Calculated properties

Calculations on the Ba5Sb3(10-11) surface (P63/mcm) (top layer a half-occupied layer of Ba, then Sb, Ba, BaSb, Ba, Sb, 2 Ba and Sb) with r2SCAN+rVV10 yield a work function Φ of 2.6 eV.

Calculations on a dilute Fe solute in ScV2Al20 (Fd-3m) with r2SCAN (remark: it replaces Al; with a chemical potential of 0.0 eV for the replaced atom) yield a solution energy referenced to the solute's elemental chemical potential of -0.41 eV.

With r2SCAN with HSE06 band edges, we obtain for a substitutional Cl impurity at the O site (ClO) in ordered Mg0.75Hg0.25O (Cmmm) (Wyckoff position 4i (0, 0.24, 0)) a (+1/0) thermodynamic transition level below the conduction band edge of 0.01 eV.

Calculations on P on the In site (PIn) in zinc-blende InP with HSE06 yield a (+2/+1) thermodynamic transition level above the valence band edge of 0.99 eV, a (+2/+1) thermodynamic transition level below the conduction band edge of 0.36 eV, a (+1/0) thermodynamic transition level above the valence band edge of 1.08 eV and a (+1/0) thermodynamic transition level below the conduction band edge of 0.27 eV.